First-principles data

Crystal & Symmetry & Case & Functional & Result \\
\hline
YScAl2N4 & C2/m, monoclinic & (010) biaxial strain, ε = +2.4% & HSE06 & calculated band gap 1.91 eV \\
AgCu2Sn2 & P-6m2, hexagonal & using the PdCu2Sn2 cell parameters & HSE03 & calculated band gap 0.00 eV \\
KAsS2 & P-3m1, trigonal & - & PBEsol & average volume per atom 22.6 Å³/atom \\
InGaPAs & Pmm2, orthorhombic & - & PBEsol & formation energy per atom -0.25 eV atom⁻¹ \\